According to r2SCAN+rVV10, the reaction Ru(acac)2(CO)2 → Ru(acac)2(CO)* + CO* (Ru(acac)2(CO)2 = bis(acetylacetonato)dicarbonylruthenium) at a full inhibitor layer of bis(dimethylamino)dimethylsilane (bound by SiMe2(NMe2)2 → SiC6H17N2* + ½ H2; 1.9 per nm²), less one molecule per cell, on bare ruthenium(0001) (cell footprint 1.57 nm²) has a reacting Ru-C distance at the transition state (shorter of two) of 1.86 angstrom and a longer reacting Ru-C distance at the transition state of 2.54 angstrom. According to r2SCAN+rVV10, the reaction Ru(tmm)(CO)3 → Ru(tmm)(CO)2* + CO* (Ru(tmm)(CO)3 = tricarbonyl(trimethylenemethane)ruthenium) at a full inhibitor layer of (dimethylamino)trimethylsilane (bound by SiMe3(NMe2) → SiC4H12N* + CH3*; 1.1 per nm²) on bare WC(0001) with W termination (cell footprint 0.88 nm²) has a reacting Ru-C distance at the transition state of 2.63 angstrom, a reacting Ru-W distance at the transition state of 2.72 angstrom and a reacting C-W distance at the transition state of 2.01 angstrom. At the r2SCAN+rVV10 level, the reaction Ru(tmm)(CO)3 → Ru(tmm)(CO)2* + CO* (Ru(tmm)(CO)3 = tricarbonyl(trimethylenemethane)ruthenium) at a full inhibitor layer of aniline (bound by aniline → C6H6N* + ½ H2; 2.7 per nm²) on bare W(110) (1.48 nm² cell) shows a reacting Ru-C distance at the transition state of 2.81 angstrom, a reacting Ru-W distance at the transition state of 4.39 angstrom and a reacting C-W distance at the transition state of 2.66 angstrom. At the r2SCAN+rVV10 level, the reaction Ru(PhEt)(Et-chd) → Ru(PhEt)* + Et-chd* (Ru(PhEt)(Et-chd) = (1-ethyl-1,4-cyclohexadiene)(ethylbenzene)ruthenium) at a full inhibitor layer of acetylacetone (enol) (bound by Hacac → C5H7O2* + ½ H2; 2.7 per nm²) on bare copper(111) (cell footprint 1.48 nm²) (remark: a spectator ligand has slipped on or left its metal; an unconfirmed saddle; the inhibitors move aside, over an unknown barrier) shows a shortest reacting Ru–C distance at the TS (of 4) of 2.10 angstrom, a d(Ru–C)_TS, longest of 4 reacting pairs of 2.82 angstrom, a reacting Ru-Cu distance at the transition state of 2.52 angstrom and a reacting C-Cu distance at the transition state of 2.64 angstrom. According to r2SCAN+rVV10, the reaction RuCpEt(CO)2 → Ru(C5H5)Et(CO)* + CO* (RuCpEt(CO)2 = dicarbonyl(cyclopentadienyl)(ethyl)ruthenium) at a full inhibitor layer of bis(dimethylamino)dimethylsilane (bound by SiMe2(NMe2)2 → SiC4H12N* + C2H6N*; 1.1 per nm²), less one molecule per cell, on bare TiN(100) (1.78 nm² cell) (remark: an unconfirmed saddle; other bonds change too) has a reacting Ru-C distance at the transition state of 2.44 angstrom and a reacting C-Ti distance at the transition state of 2.07 angstrom. At the r2SCAN+rVV10 level, the reaction Ru(tmm)(CO)3 → Ru(tmm)(CO)2* + CO* (Ru(tmm)(CO)3 = tricarbonyl(trimethylenemethane)ruthenium) at a full inhibitor layer of butanethiol (bound by BuSH → C4H9S* + H*; 2.5 per nm²), less one molecule per cell, on TiC(100) (clean surface) (cell footprint 1.21 nm²) shows a reacting Ru-C distance at the transition state (shorter of two) of 2.40 angstrom, a longer reacting Ru-C distance at the transition state of 2.41 angstrom and a reacting C-Ti distance at the transition state of 2.20 angstrom.